Calculated properties

LaCrOSe2 (C2/m), (010) surface, 7.7 Å film / DFT-PBEsol / total magnetic moment per atom: 0.7 μB/atom
NdPtIn (P-62m) / DFT-PBEsol / total magnetic moment per atom: 1.1 μB/atom
L12 Pu₃Ga, (311) slab, 8.0 Å film / DFT-r2SCAN (remark: not the ground state) / total magnetic moment per atom: 4.5 μB/atom
NdAlSi₂ (P3̄m1) / HSE12 / total magnetic moment per atom: 0.8 μB/atom
ErCo2Si2 (I4/mmm) / DFT-r2SCAN / total magnetic moment per atom: 0.5 μB/atom
In2TiFCl4 (P4/mmm) / DFT-PBEsol / total magnetic moment per atom: 0.1 μB/atom
Mo₆CoRh (Pm3̄) / HSE12s / total magnetic moment per atom: 0.4 μB/atom
Ba4ZrRu3O12 (R-3m) / DFT-HSE06 / total magnetic moment per atom: 0.2 μB/atom
MnCoPtAl (F4̄3m), (110) slab, 8.4 Å film / LDA (VWN) / total magnetic moment per atom: 1.2 μB/atom
CoAlF6 (R-3), (10-10) surface, 4.3 Å film / DFT-HSE06 / total magnetic moment per atom: 0.5 μB/atom
CeTeCl, (001) thin film, about 8 Å thick, with O for the outermost Te / HSE12s / total magnetic moment per atom: 0.3 μB/atom
CrRh₂Te₄ (C2/m), (110) slab, 3.8 Å film / DFT-PBEsol / total magnetic moment per atom: 0.4 μB/atom
Nb2MnSi2 (P4/mbm) / r2SCAN+rVV10 (remark: not the ground state) / total magnetic moment per atom: 0.6 μB/atom
V2TiO5 (Cmcm) / HISS / total magnetic moment per atom: 0.5 μB/atom
Ta2Fe3Co (P63/mmc), (10-10) surface, 4.1 Å film / DFT-r2SCAN / total magnetic moment per atom: 1.5 μB/atom
K₂MnI₅Cl (I4mm) / DFT (LDA) / total magnetic moment per atom: 0.3 μB/atom
HfZrVTe6 (Cm) / rVV10 / total magnetic moment per atom: 0.2 μB/atom
ZrNbMn₂ (P4/mmm), (110) slab, 8.7 Å film / DFT-PBEsol / total magnetic moment per atom: 0.5 μB/atom
Co₃Ni (Pm3̄m), (111) slab, 8.0 Å film / rev-vdW-DF2 / total magnetic moment per atom: 1.4 μB/atom
Fe₄Pt₃Pd₂ (C2/m), (001) slab, 15.3 Å film / DFT-PBEsol / total magnetic moment per atom: 1.6 μB/atom
FePt2Ni6 (C2/m), (001) surface, 21.6 Å film / DFT-HSE06 (remark: doubtful: the cells may be in different spin or electronic states, so their differences needn't come from the stated change) / total magnetic moment per atom: 1.0 μB/atom
MnRh₂Ga (Fm3̄m), (110) slab, 10.6 Å film / DFT (LDA) / total magnetic moment per atom: 1.0 μB/atom
GdRu₂B₂ (Fddd), (010) slab, 4.4 Å film / DFT-HSE06 / total magnetic moment per atom: 1.4 μB/atom
KTbS₂ (R3̄m) / DFT-PBEsol / total magnetic moment per atom: 1.5 μB/atom
SmAu2Si2 (I4/mmm), (100) surface, 4.3 Å film / DFT-PBEsol / total magnetic moment per atom: 1.1 μB/atom
Hf₂Co₄Ga₃ (C2/m), (010) slab, 4.3 Å film / DFT-PBEsol / total magnetic moment per atom: 0.0 μB/atom
FeRh₅Ga₄ (P4/mmm), (110) slab, 8.4 Å film / DFT-r2SCAN / total magnetic moment per atom: 0.4 μB/atom
Zr₃CoNi₂Al₃, (101̄0) thin film, about 12 Å thick (on the ordered crystal's own axes), with Fe for the outermost Ni / DFT-r2SCAN (remark: doubtful) / total magnetic moment per atom: 0.0 μB/atom
MgVI₄ (P2/m), two-dimensional structure, 2 layers / HSE06+D3 / total magnetic moment per atom: 0.5 μB/atom
MnSbTe (P3m1), two-dimensional structure, 3 layers / rev-vdW-DF2+SOC / total magnetic moment per atom: 0.9 μB/atom
Cr₂CoB₂ (P4/mbm), (101) slab, 9.1 Å film / DFT-PBEsol (remark: doubtful) / total magnetic moment per atom: 0.0 μB/atom
GdCuO₂, (112̄0) thin film, about 7 Å thick (on the ordered crystal's own axes), with Ga for the outermost Gd / DFT-PBEsol / total magnetic moment per atom: 0.9 μB/atom